DFT (r2SCAN) gives RuAl (CsCl prototype), Σ3 (111)[11̄0] symmetric tilt grain boundary, Ge on Al site (one segregated atom for every 0.62 nm² of boundary) (remark: not checked against measurements) an E_seg at the most stable segregation site, relative to a substitutional site in bulk RuAl (negative if bound) of -0.01 eV.